First-principles data

Q: What does r²SCAN give for tetragonal Al12Th (space group I4/mmm, #139)?
A: The energy of formation is -0.11 eV/atom.

Q: What does r2SCAN+rVV10 give for the (110) surface of Ba3AlO5 (space group I4/mcm)?
A: The surface energy is 0.89 J/m2.